Simulation summary

MnCo2Pd [P4mm, No. 99], at 3 GPa by PBEsol+SOC → calculated electronic band gap 0.00 eV